First-principles data

trigonal NbHfC (P3m1), at the lattice parameters of NbWC | PBEsol | DOS within ~0.2 eV of EF 0.722 states/eV per atom | mean carrier speed at the Fermi energy 3.587 10⁵ m/s | free-carrier plasma energy averaged over all directions 4.842 eV | ωp (basal plane) 5.126 eV | ħω_p,c 4.216 eV | ρ0λ averaged over transport directions 8.679 10⁻¹⁶ Ω m²
hexagonal TiTaInC (P63mc), at the lattice parameters of TiVInC | WC | DOS within ~0.2 eV of EF 0.304 states/eV per atom
Nb2Ru (P-3m1), at 6 GPa | PBEsol | DOS within ~0.2 eV of EF 0.483 states/eV per atom
tetragonal MgNb2Rh3 (P4/mmm) | mBEEF (remark: doubtful: the average over energy may be far from the value at the Fermi level itself, and can even change the other way) | DOS within ~0.2 eV of EF 0.823 states/eV per atom
rhombohedral Sn3S2SeTe3 (R3) | mBEEF | DOS within ~0.2 eV of EF 0.329 states/eV per atom
Mg3Hf4Zr2 (P-1), at 4 GPa | PBEsol | DOS within ~0.2 eV of EF 0.606 states/eV per atom
hexagonal HfGe (P63/mmc), atoms initially in the NiAs-type arrangement | AM05 | DOS within ~0.2 eV of EF 0.374 states/eV per atom | mean carrier speed at the Fermi energy 4.436 10⁵ m/s | energy difference ΔE with respect to the Fm-3m phase 125.3 meV atom⁻¹
trigonal ZrMoSe3Te (P3m1), at a pressure of 4 GPa | MS-B86bl | DOS within ~0.2 eV of EF 0.442 states/eV per atom